Simulation summary

YAu2(0 0 1) surface (I4/mmm, no. 139) (4.5 Å thick) was studied in PBEsol, where its average DOS within approximately ±0.2 eV of the Fermi level equals 0.657 states/eV per atom.
Within HISS, cubic Pt3Al(3 1 1) surface (7.0 Å thick) is found to have an average DOS within approximately ±0.2 eV of the Fermi level of 0.407 states/eV per atom.